With HSE06+D3(BJ), we obtain for the S_O defect near the amorphous HfO2/1L MoS2 interface (distance to interface 2 = 0.9 Å, in a-HfO2, Hf coordination number 3) (remark: one site in one model; this method missed its lab check) an isotropic S-33 hyperfine coupling of the atom with the most spin (charge state +3) of 45.7 MHz.